Relaxed structures from a DFT study of an adatom of Ta on free-standing monolayer 2H-WS2

They can include metastable forms and reference structures, such as a clean host or a free molecule. Learned potentials proposed many of the starting structures, and made any amorphous part.

A slab (S72TaW36, charge +2, net moment 3 μB), relaxed in rev-vdW-DF2:
109
Lattice="19.0394 0 0 -9.5197 16.4886 0 0 0 19" pbc="T T F"
S 0.001 1.825 7.239
S 3.168 1.84 7.21
S 6.341 1.837 7.188
S 9.514 1.836 7.174
S 12.687 1.836 7.177
S 15.855 1.838 7.185
S -1.59 4.575 7.194
S 1.589 4.565 7.212
S 4.758 4.578 7.196
S 7.928 4.583 7.179
S 11.099 4.584 7.171
S 14.273 4.583 7.177
S -3.175 7.326 7.177
S 0.002 7.317 7.189
S 3.175 7.323 7.191
S 6.345 7.329 7.185
S 9.514 7.331 7.179
S 12.687 7.33 7.174
S -4.762 10.074 7.177
S -1.585 10.073 7.177
S 1.592 10.073 7.183
S 4.765 10.077 7.191
S 7.934 10.078 7.196
S 11.099 10.078 7.188
S -6.35 12.82 7.196
S -3.176 12.826 7.182
S 0.004 12.825 7.177
S 3.184 12.828 7.19
S 6.36 12.83 7.212
S 9.51 12.824 7.209
S -7.926 15.569 7.229
S -4.758 15.578 7.197
S -1.585 15.575 7.178
S 1.587 15.575 7.177
S 4.763 15.578 7.195
S 7.94 15.575 7.238
W 3.201 0.016 8.791
W 6.358 0.004 8.764
W 9.521 0.004 8.752
W 12.684 0.007 8.759
W 15.847 0.032 8.775
W 1.598 2.749 8.812
W 17.416 2.749 8.775
W 4.767 2.751 8.78
W 7.935 2.752 8.757
W 11.099 2.754 8.751
W 14.263 2.758 8.762
W -0.003 5.491 8.776
W 3.178 5.498 8.777
W 6.35 5.498 8.764
W 9.517 5.498 8.753
W 12.684 5.499 8.75
W 15.855 5.5 8.759
W -1.589 8.242 8.756
W 1.587 8.243 8.763
W 4.762 8.243 8.765
W 7.933 8.24 8.764
W 11.103 8.241 8.757
W 14.276 8.241 8.752
W -3.172 10.989 8.754
W 0.001 10.992 8.754
W 3.175 10.993 8.763
W 6.347 10.987 8.776
W 9.52 10.984 8.78
W 12.696 10.98 8.763
W -4.756 13.738 8.769
W -1.583 13.741 8.754
W 1.587 13.744 8.756
W 4.763 13.746 8.776
W 7.938 13.73 8.812
W 11.106 13.708 8.791
W -9.51 16.483 8.8
S 6.365 1.834 10.344
S 9.52 1.835 10.33
S 12.674 1.841 10.334
S -1.607 4.596 10.346
S 4.772 4.59 10.35
S 7.938 4.582 10.336
S 11.101 4.583 10.329
S 14.263 4.593 10.334
S -3.179 7.333 10.332
S -0.005 7.334 10.34
S 3.174 7.336 10.344
S 6.348 7.327 10.342
S 9.521 7.323 10.336
S 12.691 7.326 10.33
S -4.752 10.066 10.333
S -1.586 10.076 10.33
S 1.584 10.078 10.336
S 4.754 10.071 10.344
S 7.931 10.061 10.349
S 11.114 10.059 10.344
S -6.322 12.794 10.35
S -3.162 12.818 10.334
S 0.001 12.824 10.33
S 3.166 12.826 10.34
S -7.862 15.531 10.347
S -1.573 15.571 10.333
S 1.58 15.575 10.333
S 4.736 15.582 10.346
S 3.199 1.842 10.374
S -0.028 1.882 10.403
S 15.828 1.854 10.359
S 1.593 4.606 10.362
S 6.328 12.806 10.362
S 9.524 12.797 10.373
S -4.721 15.566 10.35
S 7.876 15.572 10.402
Ta -9.41 16.425 11.829

A slab (S72TaW36, charge +1), relaxed in rev-vdW-DF2:
109
Lattice="19.0394 0 0 -9.5197 16.4886 0 0 0 19" pbc="T T F"
S 6.352 1.863 7.65
S 9.52 1.864 7.634
S 0 1.998 7.558
S 0 12.791 7.646
S -1.573 15.557 7.616
S 1.573 15.557 7.616
S 3.2 1.79 7.71
S 15.84 1.79 7.711
S 12.688 1.863 7.65
S -1.605 4.576 7.707
S 1.605 4.576 7.707
S 4.768 4.595 7.702
S 7.939 4.627 7.685
S 11.101 4.627 7.685
S 14.272 4.595 7.702
S -3.186 7.322 7.713
S 0 7.304 7.704
S 3.186 7.322 7.713
S 6.37 7.365 7.734
S 9.52 7.385 7.747
S 12.67 7.365 7.734
S -1.594 10.048 7.688
S 1.594 10.048 7.688
S -4.782 10.075 7.731
S 4.782 10.075 7.731
S -3.18 12.799 7.677
S 3.18 12.799 7.677
S -7.788 15.478 7.696
S 7.789 15.478 7.696
S -4.742 15.564 7.709
S 4.742 15.564 7.709
S 7.982 10.14 7.807
S 11.057 10.14 7.807
S -6.366 12.828 7.787
S 6.366 12.828 7.787
S 9.52 12.923 7.947
W 0 0.014 8.881
W 6.409 0.014 9.209
W 9.52 0.006 9.19
W 12.63 0.014 9.209
W 7.943 2.768 9.229
W 11.097 2.768 9.229
W 0 10.975 9.248
W -1.571 13.732 9.219
W 1.571 13.732 9.219
W 1.614 2.716 9.252
W 4.781 2.75 9.263
W 14.258 2.75 9.263
W 17.425 2.716 9.252
W 0 5.471 9.279
W 3.18 5.489 9.287
W 6.356 5.51 9.281
W 9.52 5.519 9.282
W 12.684 5.51 9.281
W 15.859 5.489 9.287
W -4.759 8.241 9.303
W -1.585 8.227 9.278
W 1.585 8.227 9.278
W 4.759 8.241 9.303
W 7.938 8.271 9.342
W 11.102 8.271 9.342
W -6.336 10.988 9.345
W -3.159 10.982 9.274
W 3.159 10.982 9.274
W 6.336 10.987 9.345
W -4.709 13.729 9.295
W 4.709 13.729 9.295
W -6.288 16.461 9.344
W 6.288 16.461 9.344
W 9.52 11.048 9.437
W -7.823 13.809 9.472
W 7.823 13.809 9.472
S 0 1.645 10.732
S 6.386 1.834 10.81
S 9.52 1.828 10.788
S 12.653 1.834 10.81
S -1.588 4.54 10.845
S 1.588 4.54 10.845
S 7.94 4.572 10.84
S 11.099 4.572 10.841
S -1.569 10.066 10.843
S 1.569 10.066 10.843
S -3.108 12.818 10.842
S 0 12.822 10.803
S 3.108 12.818 10.842
S -4.578 15.588 10.828
S -1.543 15.574 10.783
S 1.543 15.574 10.783
S 4.578 15.588 10.828
S 3.208 1.846 10.853
S 15.831 1.846 10.854
S 4.776 4.573 10.851
S 14.264 4.573 10.852
S -3.163 7.315 10.866
S 0 7.305 10.854
S 3.163 7.315 10.866
S 6.339 7.321 10.884
S 9.52 7.321 10.899
S 12.701 7.321 10.884
S -4.717 10.062 10.882
S 4.717 10.062 10.882
S -6.226 12.774 10.934
S 6.226 12.774 10.934
S 7.911 10.084 10.953
S 11.128 10.084 10.953
S 9.52 12.961 11.08
Ta 9.52 15.622 11.148
S -7.234 15.401 11.442
S 7.233 15.401 11.442

A slab (S72TaW36, net moment 1 μB), relaxed in rev-vdW-DF2:
109
Lattice="19.0394 0 0 -9.5197 16.4886 0 0 0 19" pbc="T T F"
S -0.001 2.026 7.563
S -1.571 15.555 7.64
S 1.572 15.555 7.641
S 3.204 1.788 7.733
S 15.835 1.788 7.737
S 6.353 1.863 7.675
S 9.52 1.866 7.66
S 12.687 1.863 7.678
S -1.609 4.582 7.727
S 1.609 4.583 7.725
S 4.77 4.599 7.726
S 7.941 4.632 7.713
S 11.1 4.632 7.715
S 14.269 4.599 7.728
S -3.187 7.324 7.738
S 0 7.306 7.725
S 3.187 7.324 7.737
S -1.593 10.046 7.712
S 1.594 10.046 7.713
S -3.176 12.795 7.705
S 0.001 12.787 7.668
S 3.177 12.795 7.707
S -4.736 15.556 7.74
S 4.736 15.556 7.743
S 6.373 7.372 7.766
S 9.52 7.394 7.785
S 12.667 7.371 7.767
S -4.781 10.073 7.765
S 4.781 10.074 7.766
S -6.356 12.819 7.824
S 6.356 12.82 7.826
S -7.781 15.47 7.757
S 7.781 15.471 7.759
S 7.985 10.153 7.855
S 11.055 10.152 7.855
S 9.519 12.958 8.031
W 0.001 0.051 8.894
W 6.414 0.012 9.233
W 9.52 0.006 9.213
W 12.625 0.012 9.236
W -1.566 13.728 9.242
W 1.566 13.728 9.244
W 1.61 2.718 9.263
W 17.43 2.718 9.266
W 4.782 2.753 9.285
W 7.943 2.77 9.253
W 11.097 2.77 9.255
W 14.258 2.753 9.288
W 0 5.473 9.297
W 3.181 5.492 9.308
W 6.356 5.513 9.308
W 9.52 5.522 9.312
W 12.684 5.513 9.31
W 15.859 5.492 9.31
W -4.754 8.239 9.333
W -1.584 8.225 9.302
W 1.584 8.225 9.301
W 4.755 8.239 9.333
W -3.153 10.977 9.303
W 0 10.972 9.272
W 3.153 10.977 9.304
W -4.697 13.718 9.332
W 4.697 13.718 9.334
W 7.937 8.276 9.379
W 11.103 8.276 9.38
W -6.324 10.986 9.387
W 6.324 10.986 9.388
W -6.268 16.466 9.378
W 6.268 16.466 9.382
W 9.52 11.061 9.486
W -7.763 13.794 9.551
W 7.763 13.794 9.552
S 0.001 1.632 10.746
S 6.385 1.834 10.832
S 9.519 1.828 10.811
S 12.654 1.835 10.834
S -0.001 12.818 10.828
S -1.54 15.573 10.805
S 1.538 15.573 10.807
S 3.207 1.853 10.878
S 15.834 1.853 10.882
S -1.586 4.537 10.862
S 1.587 4.537 10.86
S 4.774 4.575 10.874
S 7.939 4.573 10.866
S 11.099 4.573 10.868
S 14.266 4.575 10.877
S -3.158 7.312 10.893
S 0 7.301 10.876
S 3.158 7.311 10.892
S 6.335 7.32 10.914
S 9.52 7.322 10.933
S 12.704 7.321 10.915
S -4.704 10.054 10.916
S -1.564 10.061 10.869
S 1.564 10.061 10.869
S 4.704 10.053 10.917
S -3.092 12.813 10.871
S 3.091 12.812 10.873
S -4.565 15.588 10.859
S 4.565 15.588 10.862
S 7.908 10.086 10.994
S 11.132 10.087 10.994
S -6.181 12.753 10.996
S 6.181 12.753 10.998
S 9.52 12.972 11.124
Ta 9.519 15.601 11.134
S -7.221 15.389 11.434
S 7.22 15.388 11.437

A slab (S72TaW36, charge -1), relaxed in rev-vdW-DF2:
109
Lattice="19.0394 0 0 -9.5197 16.4886 0 0 0 19" pbc="T T F"
S 0.003 2.073 7.553
S 6.352 1.86 7.708
S 9.519 1.866 7.692
S 12.685 1.861 7.706
S -1.614 4.598 7.742
S 1.615 4.598 7.744
S 7.94 4.634 7.748
S 11.098 4.634 7.747
S 0.001 7.314 7.749
S -1.593 10.048 7.743
S 1.593 10.048 7.743
S -3.175 12.792 7.741
S 0 12.785 7.699
S 3.174 12.792 7.741
S -1.573 15.552 7.673
S 1.571 15.552 7.672
S 3.207 1.78 7.76
S 15.831 1.782 7.757
S 4.772 4.601 7.756
S 14.267 4.602 7.754
S -3.189 7.33 7.765
S 3.189 7.33 7.766
S 6.374 7.376 7.802
S 9.52 7.399 7.823
S 12.665 7.377 7.801
S -4.78 10.073 7.802
S 4.78 10.073 7.802
S -7.787 15.46 7.809
S -4.737 15.549 7.778
S 4.733 15.55 7.777
S 7.775 15.459 7.799
S 7.984 10.16 7.899
S 11.056 10.161 7.9
S -6.343 12.809 7.855
S 6.344 12.808 7.855
S 9.52 12.985 8.097
W -0.013 0.106 8.887
W 9.519 0.004 9.244
W 6.414 0.009 9.267
W 12.623 0.01 9.266
W 1.602 2.726 9.27
W 17.438 2.726 9.266
W 4.779 2.753 9.313
W 7.941 2.77 9.285
W 11.098 2.77 9.284
W 14.259 2.754 9.311
W 0 5.48 9.315
W 3.183 5.498 9.335
W 6.355 5.513 9.342
W 9.519 5.524 9.347
W 12.684 5.514 9.34
W 15.857 5.498 9.333
W -1.584 8.226 9.33
W 1.584 8.226 9.331
W -3.148 10.974 9.338
W 0 10.972 9.303
W 3.149 10.974 9.338
W -1.562 13.725 9.275
W 1.562 13.725 9.275
W -4.75 8.238 9.366
W 4.751 8.238 9.367
W 7.936 8.279 9.417
W 11.104 8.279 9.417
W -6.31 10.985 9.431
W 6.312 10.985 9.43
W -4.692 13.706 9.374
W 4.692 13.708 9.372
W -6.267 16.462 9.414
W 6.264 16.461 9.413
W 9.519 11.072 9.529
W -7.711 13.765 9.618
W 7.716 13.774 9.614
S -0.002 1.626 10.751
S 9.52 1.827 10.841
S -1.539 15.571 10.837
S 1.538 15.571 10.836
S 6.38 1.834 10.861
S 12.659 1.835 10.86
S 3.194 1.856 10.904
S 15.844 1.858 10.9
S -1.584 4.535 10.874
S 1.583 4.535 10.876
S 4.77 4.574 10.903
S 7.939 4.572 10.899
S 11.101 4.572 10.898
S 14.27 4.574 10.901
S -3.153 7.309 10.922
S 0 7.299 10.902
S 3.154 7.31 10.924
S 6.333 7.32 10.949
S 12.707 7.32 10.948
S -1.56 10.057 10.901
S 1.561 10.058 10.901
S -3.08 12.809 10.908
S 0 12.816 10.861
S 3.082 12.809 10.907
S -4.565 15.588 10.895
S 4.562 15.588 10.894
S 9.52 7.324 10.968
S -4.694 10.045 10.955
S 4.695 10.047 10.955
S 7.906 10.089 11.033
S 11.133 10.089 11.033
S -6.143 12.732 11.063
S 6.148 12.736 11.058
Ta 9.519 15.565 11.081
S 9.521 12.98 11.158
S -7.225 15.379 11.446
S 7.221 15.383 11.447
